Calculated properties

Crystal & Case & Theory & Remark & E$_{rel}$ of the parent crystal (reference: bulk monoclinic P21/c) [meV per cation] \\
\hline
isolated slab with 5 metal-atom layers built from bulk Fm-3m HfO$_{2}$ in the (110) orientation & no adsorbates, symmetry imposed & LDA on r²SCAN+rVV10 geometries & not checked against measurements & 166.0 \\